Calculated properties

Rh2CdIn (P4/mmm) by r²SCAN+SOC -> atomic volume 16.3 Å³ per atom
IO2F (Cc), (010) plane strained biaxially by +1% by G0W0+BSE -> binding energy of the first direct exciton 0.806 eV, first bright exciton energy EX 3.412 eV, n_BSE(589 nm) 2.226
Bi3SbS4F4 (Pm) by PET-MAD-S 1.6+D3(BJ) (machine-learned potential) (remark: doubtful: the cell and its end members may not have kept one structure) -> energy relative to the composition-weighted average of BiSF and SbSF in their Pnma forms 2.175 meV atom⁻¹
Hf2CoPtGe2 (P3m1) by DFT (r2SCAN) -> atomic volume 16.5 Å³ per atom